Simulation summary

EAM (force field) predicts that Ta<sub>2</sub>TiW<sub>3</sub> (P2/m) has a cell volume per atom of 17 Å^3/atom.

PET-OMat-S (machine-learned potential) gives LiTe<sub>2</sub>Y (R3m) a cell volume per atom of 38 Å^3/atom.